compound, system, theory, remark, Ns↑ − Ns↓ in the atom's PAW sphere [electrons], p-orbital spin population in the atom's PAW sphere [electrons], d component of the site-projected spin magnetisation (PAW sphere) [electrons]
a-InGaZnO₄ (cooling rate 3 K/ps), "In atom (neighbours O at 2.12, 2.12, 2.13, 2.19, 2.49 and 2.52 Å; nearest metal Zn at 3.00 Å; 4.62 Å from the defect) at an O vacancy (charge +1; the missing O was bonded to 2 In and 1 Ga; nearest metals In at 2.0 Å, Ga at 2.0 Å, In at 2.1 Å, Ga at 3.3 Å and Zn at 3.5 Å)", r2SCAN meta-GGA, a learned potential made the glass; it may ionize in a larger cell; this form is never the stable one in HSE06, 0.003, 0.001, 0.001